Computed values

In₃PS₃ (Pmn2₁) by r²SCAN+rVV10 → theoretical bandgap energy 1.16 eV
AgGaPoSe (I212121) by HSE06 → theoretical bandgap energy 0.71 eV
Ba2NiAuN (P4/mmm) by HSE06 → theoretical bandgap energy 0.00 eV
CaCu2F6 (C2/m) by r²SCAN+U → theoretical bandgap energy 3.13 eV
Ti5S8 (C2/m) by HSE06 → theoretical bandgap energy 0.19 eV
AgClF₂ (P1̄) by HSE06 → theoretical bandgap energy 1.98 eV
PbZnP₂O₇ (P2₁/c) by HSE06 → theoretical bandgap energy 5.84 eV
Rb₂KInCl₄ (P2/m) by HSE06 → theoretical bandgap energy 4.11 eV
Ca₃Ce₂PuN₆ (C2/m) by HSE06 → theoretical bandgap energy 1.74 eV
CoCrSe₄ (P2/m) by HSE06 → theoretical bandgap energy 0.00 eV
C₂H₈NBr (P2₁/m) by HSE06 → theoretical bandgap energy 6.27 eV
Tl₂UZrO₆ (Fm3̄m) by HSE06 → theoretical bandgap energy 2.07 eV
CaLaBiFeO₆ (Pc) by HSE06 → theoretical bandgap energy 0.13 eV
Ca₄PbSn (P4/mmm) by HSE06 → theoretical bandgap energy 0.93 eV
GaAl2P3 (Cc) by GW (G0W0 from r²SCAN) → theoretical bandgap energy 2.60 eV
SrTaO2N (Cc) by HSE06 → theoretical bandgap energy 2.33 eV [observed: SrTaO2N (perovskite, I4/mcm): optical gap = 2.1 eV (powder, from absorption onset wavelength, diffuse reflectance)]
BaCa₆O(PO₄)₄ (R3̄m) by GW (G0W0 from r²SCAN) → theoretical bandgap energy 7.21 eV
RbNaTcO₄ (I4̄) by HSE06 → theoretical bandgap energy 1.63 eV
Tl₂Rh₂USe₆ (C2/m) by HSE06 → theoretical bandgap energy 1.02 eV
CsNpPo₂ (P6₃/mmc) by HSE06 → theoretical bandgap energy 1.62 eV
Sr₂GaGeP (P2₁/m) by HSE06 → theoretical bandgap energy 0.39 eV
ScZrFeCu (F4̄3m) by r²SCAN → theoretical bandgap energy 0.00 eV
BaSnTe2F (P4/nmm) by HSE06 → theoretical bandgap energy 0.00 eV
CsLaCoO₄ (P2₁/m) by HSE06 → theoretical bandgap energy 3.07 eV